First-principles data

| crystal | system | method | remark | result |
|---|---|---|---|---|
| dicobalt hexacarbonyl tert-butylacetylene adsorbed on Si(100)-(2×1), with one F on each dimer atom | undissociated, 0.42 molecules/nm² | RPBE-D3//r2SCAN+rVV10 | not checked against measurements | adsorption energy, defined as E(adsorbate/surface) − E(surface) − E(free adsorbate) -0.53 eV |
| Ir(C2H4)2(acetylacetonato) complex on Ir(211) pre-dosed with 7.7 NH per nm² | 1.82 nm² cell, acac: acetylacetonate | r2SCAN+rVV10//rev-vdW-DF2 | the same calculation in rev-vdW-DF2 missed its lab check on clean surfaces | energy of adsorption (negative = exothermic) -1.77 eV |
| Mo(C6H6)2 adsorbed on Mo(321) already carrying 10.8 H adatoms per square nanometre | simulation cell of 1.67 nm² in the surface plane | RPBE//rev-vdW-DF2 | the same calculation in rev-vdW-DF2 missed its lab check on clean surfaces; an adsorbate's ring lies on the surface, and has nearly left its metal | energy of adsorption (negative = exothermic) -0.15 eV; adsorption energy penalty vs. the clean surface (positive = weaker binding) 2.47 eV |
| O3 on GaAs(110) with every top Ga capped by one OH and every top As capped by one H | undissociated, 0.74 molecules/nm² | r2SCAN+rVV10 | not checked against measurements; the surface is metastable, as it has a lower form; at best metastable, as a reacted form is lower in r2SCAN+rVV10; a bond of the surface opens | adsorption energy, defined as E(adsorbate/surface) − E(surface) − E(free adsorbate) -1.92 eV |
| SF6 on an isolated monolayer of WS2 | undissociated, 0.72 molecules/nm² | rev-vdW-DF2//r2SCAN+rVV10 | not checked against measurements | adsorption energy, defined as E(adsorbate/surface) − E(surface) − E(free adsorbate) -0.18 eV |
| SiH3CH3 adsorbed at Ni/Si-terminated NiSi(111) with 1.9 nm⁻² of pre-adsorbed dmap | 1.54 nm² cell, dmap: 1-dimethylamino-2-propoxide | r2SCAN+rVV10//rev-vdW-DF2 | the same calculation in rev-vdW-DF2 missed its lab check on clean surfaces; an adsorbed state may be short-lived; the layer has a lower arrangement that the search missed | energy of adsorption (negative = exothermic) -0.27 eV |
| adsorbed SiH3N(CH3)2 on tetragonal MoSi2(112) (Si termination, 8.1 Cl/nm² preadsorbed) | simulation cell of 1.24 nm² in the surface plane | optB88-vdW//rev-vdW-DF2 | the same calculation in rev-vdW-DF2 missed its lab check on clean surfaces; the surface itself rearranges; the layer has a lower arrangement that the search missed; may include a further rebuilding of the surface | energy of adsorption (negative = exothermic) -0.66 eV |
| Al(CH3CH(CH2)CH3)2(acac) adsorbed on Al/Cu-terminated η2-CuAl(001) (axes b < c < a) | acac: acetylacetonate | r2SCAN+rVV10//rev-vdW-DF2 | the same calculation in rev-vdW-DF2 missed its lab check | energy of adsorption (negative = exothermic) -2.58 eV; formation energy (reference phases: Al(s), CH4(g), H2O(g), H2(g)) 7.19 eV |
| W(CO)6-adsorbed hydroxylated m-HfO2 (001) surface, 7.6 bridging OH groups/nm² | undissociated, 0.95 molecules/nm² | ωB97M-V//r2SCAN+rVV10 | not checked against measurements | adsorption energy, defined as E(adsorbate/surface) − E(surface) − E(free adsorbate) -0.81 eV |
| pyridine adsorbed on bare diamond(100), with symmetric dimers (2×1) | undissociated, 0.99 molecules/nm² | HSE06-D3//r2SCAN+rVV10 | the same calculation in r2SCAN+rVV10 missed its lab check | adsorption energy, defined as E(adsorbate/surface) − E(surface) − E(free adsorbate) -6.28 eV |
| Ru(tmm)(CO)3 adsorbed on Ru(10-15) precovered with 8.9 CO per nm² | 1.69 nm² cell, tmm: trimethylenemethane | RPBE//rev-vdW-DF2 | the same calculation in rev-vdW-DF2 missed its lab check on clean surfaces; an adsorbed state may be short-lived | energy of adsorption (negative = exothermic) 1.41 eV |
| PH3 on unpassivated, bare Ni(100) | undissociated, 1.04 molecules/nm² | r2SCAN+rVV10 | this method missed its lab check; at best metastable, as a reacted form is lower in r2SCAN+rVV10 | adsorption energy, defined as E(adsorbate/surface) − E(surface) − E(free adsorbate) -1.70 eV |
| SiH3CH3 adsorbed on Si-terminated CoSi2(111) precovered with 1.8 PF3 per nm² | 1.12 nm² cell | rev-vdW-DF2 | this method missed its lab check on clean surfaces | energy of adsorption (negative = exothermic) -0.33 eV; adsorption energy penalty vs. the clean surface (positive = weaker binding) -0.06 eV |
| Al(CH3)3 adsorbate on Ni2Al3(10-11), Al-terminated | - | optB88-vdW//rev-vdW-DF2 | the same calculation in rev-vdW-DF2 missed its lab check; some starts fell apart, so it may be short-lived | energy of adsorption (negative = exothermic) -1.18 eV; E_form (ref. Al(s), CH4(g), H2(g)) 0.65 eV |
| CH3I on the Al-terminated (110) surface of D0₂₃ ZrAl3 | - | r2SCAN+rVV10//rev-vdW-DF2 | the same calculation in rev-vdW-DF2 missed its lab check | energy of adsorption (negative = exothermic) -0.52 eV; E_form (ref. CH4(g), HI(g), H2(g)) 0.22 eV |
| XeF2 on clean β-Ga2O3(010) | undissociated, 0.73 molecules/nm² | rev-vdW-DF2//r2SCAN+rVV10 | not checked against measurements; the surface is metastable, as it has a lower form; at best metastable, as a reacted form is lower in r2SCAN+rVV10 | adsorption energy, defined as E(adsorbate/surface) − E(surface) − E(free adsorbate) -0.96 eV |
| adsorbed C2H4 on rutile SnO2(110) after fluorination to 4.7 terminal plus 4.7 bridging F per nm² | undissociated, 0.78 molecules/nm² | HSE06-D3//r2SCAN+rVV10 | not checked against measurements; depends on the slab's thickness | adsorption energy, defined as E(adsorbate/surface) − E(surface) − E(free adsorbate) -0.39 eV |
| SiH2I2 on H-terminated 4H-SiC(0001), all top-layer Si dangling bonds capped by H | undissociated, 1.02 molecules/nm² | ωB97M-V//r2SCAN+rVV10 | not checked against measurements | adsorption energy, defined as E(adsorbate/surface) − E(surface) − E(free adsorbate) -0.42 eV |
| SiHMe3 adsorbed on Si0.5Ge0.5(100), with OH on each dimer's Si and H on its Ge, on alternate sides of the row | undissociated, 0.82 molecules/nm² | RPBE-D3//r2SCAN+rVV10 | not checked against measurements; one random arrangement of the alloy; at best metastable, as a reacted form is lower in r2SCAN+rVV10 | adsorption energy, defined as E(adsorbate/surface) − E(surface) − E(free adsorbate) -0.40 eV |
| NH2 adsorbed on AlN(0001), with OH on three in four of the top Al atoms and H2O on the rest | coverage 1.00 per nm², intact | ωB97M-V//r2SCAN+rVV10 | not checked against measurements; the slab has an unscreened polarization field; the surface is metastable, as it has a lower form | adsorption energy, defined as E(adsorbate/surface) − E(surface) − E(free adsorbate) -0.33 eV |
| MoOCl4 adsorbed on bare Ge(100), with buckled dimers (p(2×2)) | coverage 0.78 per nm², intact | RPBE-D3//r2SCAN+rVV10 | the same calculation in r2SCAN+rVV10 missed its lab check; at best metastable, as a reacted form is lower in r2SCAN+rVV10 | adsorption energy, defined as E(adsorbate/surface) − E(surface) − E(free adsorbate) -2.08 eV |
| acetic acid adsorbed on GaN(0001), with three F for every four top Ga atoms | coverage 0.95 per nm², intact | ωB97M-V//r2SCAN+rVV10 | not checked against measurements; the slab has an unscreened polarization field; a bond of the surface opens | adsorption energy, defined as E(adsorbate/surface) − E(surface) − E(free adsorbate) -2.19 eV |
| (CH3)2NNH2 adsorbed on Rh(111) precovered with 6.0 Cl per nm² | 1.01 nm² cell | optB88-vdW//rev-vdW-DF2 | the same calculation in rev-vdW-DF2 missed its lab check on clean surfaces | energy of adsorption (negative = exothermic) -1.69 eV; adsorption energy penalty vs. the clean surface (positive = weaker binding) 0.03 eV |
| SiH3Cl/TaSi2(10-12) (Si termination, CH3 precoverage 7.9 nm⁻²) | simulation cell of 1.53 nm² in the surface plane | r2SCAN+rVV10//rev-vdW-DF2 | the same calculation in rev-vdW-DF2 missed its lab check on clean surfaces; the surface itself rearranges; an adsorbed state may be short-lived; it may split as it lands; the layer has a lower arrangement that the search missed | energy of adsorption (negative = exothermic) -0.50 eV; adsorption energy penalty vs. the clean surface (positive = weaker binding) 0.54 eV |
| NH2 adsorbed on bare Ag(111) | coverage 0.87 per nm², intact | r2SCAN+rVV10 | this method missed its lab check | adsorption energy, defined as E(adsorbate/surface) − E(surface) − E(free adsorbate) -1.90 eV |
| acetylacetone (enol) adsorbed on α-cristobalite SiO2(101) with 4.9 Cl per nm² | undissociated, 0.61 molecules/nm² | RPBE-D3//r2SCAN+rVV10 | not checked against measurements | adsorption energy, defined as E(adsorbate/surface) − E(surface) − E(free adsorbate) -0.38 eV |
| Si(OEt)4 adsorbed on bare In0.5Ga0.5As(110) | undissociated, 0.51 molecules/nm² | ωB97M-V//r2SCAN+rVV10 | the same calculation in r2SCAN+rVV10 missed its lab check; the alloy is an ordered stand-in | adsorption energy, defined as E(adsorbate/surface) − E(surface) − E(free adsorbate) -1.66 eV |
| Al(CH3)3(ads) on (Al,Ir)-terminated IrAl(110) with F preadsorbed at 9.8 nm⁻² | simulation cell of 1.02 nm² in the surface plane | rev-vdW-DF2 | this method missed its lab check on clean surfaces; the surface itself rearranges; the layer rearranges into a higher form than its reference, and a lower one may exist; an adsorbed state may be short-lived; it may split as it lands; the layer has a lower arrangement that the search missed; the search may have missed a lower arrangement of the layer; may include a further rebuilding of the surface | energy of adsorption (negative = exothermic) -2.56 eV |
| (CH3)2NH adsorbed on the clean Cu(110) surface | undissociated, 0.93 molecules/nm² | vdW-DF2 | the same calculation in r2SCAN+rVV10 missed its lab check | adsorption energy, defined as E(adsorbate/surface) − E(surface) − E(free adsorbate) -0.89 eV |
| CH3 adsorbed on bare monoclinic ZrO2(-111) | coverage 0.75 per nm², intact | r2SCAN+rVV10 | not checked against measurements | adsorption energy, defined as E(adsorbate/surface) − E(surface) − E(free adsorbate) -0.48 eV |
| PhNH2 on bare Re(0001) | undissociated, 0.95 molecules/nm² | vdW-DF2 | the same calculation in r2SCAN+rVV10 missed its lab check | adsorption energy, defined as E(adsorbate/surface) − E(surface) − E(free adsorbate) -1.01 eV |
| Cu(acac)2 adsorbed on Al-terminated θ-CuAl2(001) precovered with 1.6 CH3CH(CH2)CH3 per nm² | 1.83 nm² cell, acac: acetylacetonate | rev-vdW-DF2 | this method missed its lab check on clean surfaces; the surface itself rearranges; a bond is so stretched that an adsorbate may be little more than its pieces; the layer rearranges into a lower form than its reference; an adsorbed state may be short-lived; it may split as it lands | energy of adsorption (negative = exothermic) -4.93 eV |